First-principles data

| compound | space group | case | method | surface energy [J/m2] |
|---|---|---|---|---|
| TeSe (1 1 0) surface | P4/mmm | 11.6 Å slab | PBEsol | 0.2 |